DFT results

[GGA-PBEsol] Ir1 O2 (P4₂/mnm), rutile structure, shear on the (110) plane in the [001] direction, remaining stresses relaxed to zero: true shear stress (at 1.4% shear strain) = 1.57 GPa, true shear stress (at 3.5% shear strain) = 3.93 GPa, true shear stress (at 7% shear strain) = 7.85 GPa, true shear stress (at 10.5% shear strain) = 11.7 GPa, true shear stress (at 14% shear strain) = 15.5 GPa, true shear stress (at 17.5% shear strain) = 19.1 GPa